Simulation summary

Calculations on Y4AgAl3 (Pmmm) with DFT-HSE06 yield a cell volume per atom of 23.7 Å³ per atom.
With DD-r2SCANH, we obtain for K3TaSeTe3 (R3m) (+0.8% uniaxial strain along [1-100]) a theoretical direct band gap of 2.756 eV.
Calculations on barium aluminum sulfide (I422, No. 97) with DFT (LDA) yield a heat of formation of -1.60 eV atom⁻¹.
Calculations on LaIrZn (P-6m2) (+0.8% uniaxial strain along [1-100]) with DFT-HSE06 yield a min. optical phonon freq. at Γ (imag. as negative) of 61.41 cm-1.